We ran PBE on Fe2PrTmSi4 [Immm] and found that its energy of formation is -0.58 eV per atom.
When Mo3Ti3C2N4 [P3m1] is calculated with LDA, the energy of formation is -1.06 eV per atom.
We ran revPBE on InAlN2 [I41/amd] (remark: doubtful: it includes the strain energy of another functional's geometry) and found that its energy of formation is -0.11 eV per atom.
When cubic barium tin oxide (started as Pm-3m) is calculated with TPSS (remark: doubtful: it includes the strain energy of another functional's geometry), the energy of formation is -2.27 eV per atom.
When MoW2TaP4 [Cm] is calculated with PET-OMAD-S (machine-learned potential), the energy of formation is -0.69 eV per atom.
When TaMoIrCo5 [Amm2] is calculated with SevenNet-0 (machine-learned potential), the energy of formation is -0.22 eV per atom.
When Ta2KRbO6 [Amm2] is calculated with PBE, the energy of formation is -2.72 eV per atom.
We ran PBE on La2ScAlO6 [P4/mmm] and found that its energy of formation is -3.31 eV per atom.
When SnNi3PbS2 [R-3m] is calculated with SevenNet-l3i5 (machine-learned potential), the energy of formation is -0.38 eV per atom.
We ran PBE on Al2YSc3N6 [C2/m] (remark: doubtful: it includes the strain energy of another functional's geometry) and found that its energy of formation is -1.48 eV per atom.
When AlZr4HfN6 [Pm] is calculated with MACE-MPA-0 (machine-learned potential), the energy of formation is -1.57 eV per atom.
We ran revPBE on AlAuSe2 [P3m1] (remark: doubtful: it includes the strain energy of another functional's geometry) and found that its energy of formation is -0.31 eV per atom.
We ran r2SCAN+rVV10 on palladium disulfide [Pbca] (remark: doubtful: it includes the strain energy of another functional's geometry) and found that its energy of formation is -0.41 eV per atom. When it is measured, the formation enthalpy is -19.4 kcal/mol (298 K).
When AlBP2 [Cm] is calculated with PET-MAD-S 1.6 (machine-learned potential), the energy of formation is -0.13 eV per atom.
When AuLiTe [Fddd] is calculated with PBE+D3(BJ), the energy of formation is -0.45 eV per atom.
When Ba4Se3O [Pm-3m] is calculated with MACE-MPA-0 (machine-learned potential), the energy of formation is -2.00 eV per atom.
When Hg4CdS5 [R3m] is calculated with rVV10 (remark: doubtful: it includes the strain energy of another functional's geometry), the energy of formation is -0.26 eV per atom.
When MoWO5 [Amm2] is calculated with PBEsol, the energy of formation is -2.06 eV per atom.
We ran rev-vdW-DF2 on InB2N3 [Amm2] and found that its energy of formation is -0.40 eV per atom.
We ran MACE-MPA-0+D3(BJ) (machine-learned potential) on GaInTe2 [P-6m2] and found that its energy of formation is -0.29 eV per atom.
We ran SevenNet-l3i5 (machine-learned potential) on niobium phosphide [I41md] and found that its energy of formation is -1.01 eV per atom.
When Fe2RuBiO6 [R3] is calculated with PBE, the energy of formation is -1.06 eV per atom.
When Bi2LiKO6 [R32] is calculated with SevenNet-l3i5 (machine-learned potential), the energy of formation is -1.08 eV per atom.
When Hf3P2S3 [P-62m] is calculated with PBEsol (remark: doubtful: it includes the strain energy of another functional's geometry), the energy of formation is -1.19 eV per atom.
We ran rVV10 on MoV3Se8 [P-6m2] and found that its energy of formation is -0.63 eV per atom.
We ran PET-OMat-S+D3(BJ) (machine-learned potential) on Zn6SSe3Te2 [P3m1] and found that its energy of formation is -0.56 eV per atom.
We ran LAK on ReSSe [R3m] (remark: doubtful: it includes the strain energy of another functional's geometry) and found that its energy of formation is -0.16 eV per atom.
We ran r2SCAN on sodium metasilicate [Cmc21] and found that its energy of formation is -2.60 eV per atom. In experiments on it, the formation enthalpy is -1554.9 kJ/mol, or -2.6859 eV/atom (298 K).
We ran PET-MAD-S 1.6 (machine-learned potential) on AlIn2P2As [P3m1] and found that its energy of formation is -0.44 eV per atom.
We ran LDA on ZrGe2SiO8 [Imm2] and found that its energy of formation is -2.61 eV per atom.
We ran PBEsol on Zn3MgO4 [Pm] and found that its energy of formation is -1.80 eV per atom.
We ran SevenNet-l3i5 (machine-learned potential) on ZnMgO2 [Pmn21] and found that its energy of formation is -2.04 eV per atom.